Simulation summary

Formula & Theory & Transition-state energy relative to the separately adsorbed reactants [eV] \\
\hline
Langmuir–Hinshelwood step cyclo[C(CH)CHCHCHCH](a) + O(a) → cyclo[C(C)CHCHCHCH](a) + OH(a) over Ru(0001) & RPBE//rev-vdW-DF2 & 1.47 \\